Sr3CaS4 (Cmmm)
functional: r2SCAN+rVV10
nearest neighbours (Ca–S): 2.91 Å
nearest neighbours (Sr–S): 2.97 Å

InOCl (Pmmn)
functional: r2SCAN+rVV10 and r2SCAN
strongest infrared line: 488 cm-1
strongest infrared line's intensity: 506 km/mol
total infrared intensity: 1201 km/mol
highest polar longitudinal frequency: 610 cm-1

PtN2S2 (C2/m)
functional: r2SCAN+rVV10
remark: without LO-TO splitting
highest zone-center phonon: 2400 cm⁻¹

orthorhombic NdBO<sub>3</sub>, at 300 K
functional: r2SCAN
frequency below which heat is carried (50%): 68 cm-1
frequency below which heat is carried (90%): 237 cm-1

MgFeSiO4 (Pnma), at 300 K
functional: r2SCAN+U
cubic forces at classical thermal displacements percent of harmonic: 14
four phonon percent of heat carrying phonons scattering: 8
tunnelling percent of conductivity: 7

LaV<sub>3</sub>O<sub>9</sub> (P2<sub>1</sub>/m), electrons in the conduction band
functional: HSE06 + spin-orbit coupling
Seebeck coefficient at 300 K (doping 1e+18 per cm³): -712 μV/K
Seebeck coefficient at 300 K (doping 1e+19 per cm³): -514 μV/K
Seebeck coefficient at 300 K (doping 1e+20 per cm³): -318 μV/K
Seebeck coefficient at 300 K (doping 1e+21 per cm³): -134 μV/K

CuMg<sub>4</sub>O<sub>5</sub> (C2/m), at 600 K
functional: r2SCAN
median free path (heat carriers): 29 nm
median speed (heat carriers): 5.1 km/s
median lifetime (heat carriers): 5.5 ps

TlVO<sub>3</sub> (Pbcm), p-type transport
functional: r2SCAN + spin-orbit coupling
Seebeck coefficient at 900 K (doping 1e+18 per cm³): 811 μV/K
Seebeck coefficient at 900 K (doping 1e+19 per cm³): 613 μV/K
Seebeck coefficient at 900 K (doping 1e+20 per cm³): 414 μV/K
Seebeck coefficient at 900 K (doping 1e+21 per cm³): 216 μV/K